First-principles data

When TmCu3Ni4O12 in Im-3 is calculated with r2SCAN, from the Fermi surface, the mean plasma energy ħω_p is 2.47 eV.